Calculated properties

compound & symmetry & theory & result \\
\hline
tetragonal Mn$_{4}$Sr$_{3}$Si$_{2}$As$_{2}$ & I4/mmm & r2SCAN & ρ$_{calc}$ 4.57 g/cm^3; energy relative to competing phases 138 meV atom⁻¹; cohesive energy 3.69 eV/atom; DOS(E$_{F}$) 0.02 per eV per atom \\
Co2ZrTa2Te4 & P-3m1 & r2SCAN+rVV10 & net magnetization 0.00 μ_B/atom \\